Task: estimate the r²SCAN+rVV10, calibrated result for SnH2F2 [Im-3m, cubic].
Answer: tin-119 chemical isomer shift 1.25 mm/s

Q: What does r²SCAN, calibrated give for Sn(BF4)2 [P4/nnc, tetragonal]?
A: The tin-119 chemical isomer shift is 4.88 mm/s.